Simulation summary

With PBEsol, we obtain for PdCs2O2 in Immm a volume of 19.6 Å³/atom.
Calculations on YIrAgAl5 in C2/m with PBEsol yield a volume of 17.9 Å³/atom.
Calculations on Ga2SSe2 in Immm with WC yield a volume of 20.5 Å³/atom.
Calculations on InSbSe2 in P4/mmm with PBEsol yield a volume of 25.2 Å³/atom.